Simulation summary

revPBE+D3(BJ) gives MgCu2O4 (space group I41/a) (at 3 GPa) a directionally averaged hole effective mass (harmonic mean) of 2.845 m₀.

PBEsol predicts that Al1 Ga1 Sb2 (space group Pm, No. 6) has a directionally averaged hole effective mass (harmonic mean) of 0.081 m₀.

PBEsol gives BaPbSn2O6 (space group I4mm) (on the lattice of BaPbTi2O6) (remark: doubtful) a directionally averaged hole effective mass (harmonic mean) of 1.009 m₀.

r²SCAN predicts that Au2 Cs1 K1 (space group P4/mmm, No. 123) has a directionally averaged hole effective mass (harmonic mean) of 0.190 m₀.

rSCAN predicts that Pb6 Se7 Sn1 (space group R-3, No. 148) (remark: doubtful) has a directionally averaged hole effective mass (harmonic mean) of 0.096 m₀.

optB88-vdW predicts that rock-salt potassium fluoride (remark: doubtful) has a directionally averaged hole effective mass (harmonic mean) of 2.730 m₀.

PBEsol predicts that ScBi2FeO6 (space group R3) has a directionally averaged hole effective mass (harmonic mean) of 3.111 m₀ and a largest on-site spin moment of 3.938 μ_B.

r²SCAN gives Ge3 Sc2 Se3 Te3 (space group C2/m, No. 12) (at 1.5 gigapascals) (remark: doubtful) a directionally averaged hole effective mass (harmonic mean) of 0.323 m₀.

PBE predicts that In1 N4 Sc3 (space group Cmmm, No. 65) has a directionally averaged hole effective mass (harmonic mean) of 0.432 m₀.

mBJ gives Be1 O2 Zn1 (space group I-42d, No. 122) (remark: doubtful) a directionally averaged hole effective mass (harmonic mean) of 2.056 m₀.

LAK gives beta-stannous selenide (space group Cmcm, No. 63) (ε$_{biax}$ = -1.5% in the (010) plane) (remark: doubtful: the gap is so narrow that the bands may be inverted) a directionally averaged hole effective mass (harmonic mean) of 0.112 m₀. Experiment gives unstrained SnSe (orthorhombic, Pnma) a hole mass of 0.15 m_e (density-of-states).

LDA gives Ge2SiN4 (space group P21/m) (+2.4% biaxial strain in the (001) plane, other dimensions held) a directionally averaged hole effective mass (harmonic mean) of 1.253 m₀ and a mean in-plane normal stress in the tension-positive convention of 11.08 GPa.

LAK gives tin(II) oxide (space group Pmn2$_{1}$, No. 31) (ε$_{biax}$ = -2% in the (010) plane) a directionally averaged hole effective mass (harmonic mean) of 0.897 m₀.

PBE predicts that Ba1 O6 Sr1 Zr2 (space group Pmm2, No. 25) (remark: doubtful) has a directionally averaged hole effective mass (harmonic mean) of 1.344 m₀.

GLLB-SC predicts that F1 N1 Pb1 Sr1 (space group R3m, No. 160) (remark: doubtful) has a directionally averaged hole effective mass (harmonic mean) of 2.970 m₀.

PBEsol predicts that Al1 Ga3 In1 P5 (space group R3m, No. 160) has a directionally averaged hole effective mass (harmonic mean) of 0.279 m₀.